ferroelectric LiNbO$_3$ (space group R3c), Nb-site Rh / DD-RSH-CAM (remark: a further charge may be stable; the carriers may be the host's own; a charge may not be stable) / highest stable charge state 3 e
In3AlAs4 (space group P-43m), Pd on Al's site, an ordered alloy / hybrid DFT (HSE06) / highest stable charge state 1 e / minimum stable charge state -1 e
InAlP$_2$ (space group P$\bar{4}$m2), P-site B / r²SCAN with HSE06 band edges / highest stable charge state 0.00 e / minimum stable charge state -2 e
MgZn$_7$Se$_8$ (space group F$\bar{4}$3m), Mg-site Al, alloy with ordered site occupancies / DD-RSH-CAM (remark: this method missed its lab check) / highest stable charge state 1 e / minimum stable charge state 0.00 e
Pb$_2$ZrTiO$_6$ (space group R3m), Zr-site Li / hybrid DFT (HSE06) (remark: a lower state may be missing; a further charge may be stable) / highest stable charge state 3 e
zircon (ZrSiO$_4$), Zr-site Mo / DD-RSH-CAM / highest stable charge state 2 e
InAl3As4 (space group P-43m), Zn on In's site, an ordered alloy / r²SCAN with HSE06 band edges (remark: this method missed its lab check) / highest stable charge state 0.00 e / minimum stable charge state -1 e
1T-HfS$_2$, Mn interstitial / r²SCAN+rVV10 with HSE06 band edges (remark: a lower state may be missing; a further charge may be stable) / highest stable charge state 2 e / minimum stable charge state 0.00 e
GaAl$_3$P$_4$ (space group P$\bar{4}$3m), Al-site Pt, alloy with ordered site occupancies / hybrid DFT (HSE06) (remark: a charge may not be stable) / highest stable charge state 2 e
Ge$_4$SeS$_3$ (space group P$\bar{1}$), Ni interstitial, alloy with ordered site occupancies / hybrid DFT (HSE06) (remark: a lower state may be missing; a further charge may be stable; this method missed its lab check) / highest stable charge state 2 e
YAl$_3$N$_4$ (space group Cm), Y-site Ag, alloy with ordered site occupancies / DD-RSH-CAM (remark: a further charge may be stable) / highest stable charge state 2 e / minimum stable charge state -2 e
α-TeO2 (space group P41212), Gd on Te's site / DD-RSH-CAM (remark: this method missed its lab check) / highest stable charge state 3 e / minimum stable charge state -1 e